Simulation summary

compound, symmetry, system, functional, remark, result
CaIn4, C2/m, -, DFT (r2SCAN), -, E_hull 15 meV per atom
Y2TiIr2, C2/c, -, DFT (r2SCAN), -, Vzz(Ir) -23.6 ×10²¹ V/m²; quadrupole asymmetry parameter for iridium 0.62; unsigned quadrupole coupling constant (QCC) of Ir 466 MHz; Ir NQR frequency ν_NQR (highest line) 248 MHz
AuGeP, C2, -, DFT (r2SCAN), -, "root-mean-square displacement of gold atoms along a at 298 K 0.083 Å; Au rms displacement from equilibrium along b, ⟨u_b²⟩^(1/2), at 298 K 0.069 Å; u_rms,∥c(Au, 298 K) 0.067 Å; root-mean-square displacement of germanium atoms along a at 298 K 0.086 Å; Ge rms displacement from equilibrium along b, ⟨u_b²⟩^(1/2), at 298 K 0.072 Å; u_rms,∥c(Ge, 298 K) 0.069 Å"
Cl15CoZr6, Im-3m, at 600 K, DFT (r2SCAN), -, median heat-carrier MFP 21 nm; median vg of heat-carrying phonons 2.1 km/s; τ_median of heat-conducting phonons 8.6 ps
Fe2Pd3Pt2, C2/m, -, DFT (r2SCAN), -, Vzz(Pt) 8.38 ×10²¹ V/m²; quadrupole asymmetry parameter for platinum 0.24
CaAgO2, Cmme, -, DFT (r2SCAN), -, energy of the lowest-lying plasmon 3.26 eV; optical transparency window width ΔE above the plasmon 0.00 eV
Al3Au4Y, P4/mmm, 197Au Mössbauer spectroscopy, DFT (r2SCAN), -, quadrupolar splitting for Au -0.93 mm/s; Vzz(Au) -8.64 ×10²¹ V/m²; quadrupole asymmetry parameter for gold 0.32
IrPt5Ti6, C2/m, 193Ir Mössbauer spectroscopy, DFT (r2SCAN), -, quadrupolar splitting for Ir 0.85 mm/s; Vzz(Ir) 5.44 ×10²¹ V/m²; quadrupole asymmetry parameter for iridium 0.31
post-aragonite BaCO3, -, "point defect F_O, site 4e at 0.25 0.55 0.63, in the growth that favours it most", r2SCAN with HSE06 band edges, further charges may be stable, "formation energy (charge +1, Fermi level at VBM) -1.06 eV"
Fe10NbY, Pmmm, -, r2SCAN with spin–orbit coupling, -, orbital magnetic moment of yttrium with spins along c -0.004 μ_B
Cr/CdZnTe2(001) Schottky contact, -, -, DFT (r2SCAN), -, interface energy 2.10 J/m^2
Al2Mg3O12Si3 garnet, -, at 300 K, DFT (r2SCAN), -, median heat-carrier MFP 9.5 nm; median vg of heat-carrying phonons 4.2 km/s; τ_median of heat-conducting phonons 2.2 ps
C15H17N5O, P-1, -, r2SCAN+rVV10 shifted to the HSE06 gap, -, Abbe number Vd 6.3
Ba2InNi, Cm, -, r2SCAN+rVV10, -, unsigned quadrupole coupling constant (QCC) of In 187 MHz; In NQR frequency ν_NQR (highest line) 28.6 MHz
C13H10O4, P-1, -, r2SCAN+rVV10 shifted to the HSE06 gap, -, Abbe number Vd 5.7
YZn3N3, P63/mmc, "O on N's site, site 4f at 1/3 2/3 0.08, in equilibrium with the phases into which the crystal would decompose", r2SCAN with HSE06 band edges, -, "formation energy (charge +1, Fermi level at VBM) -0.22 eV"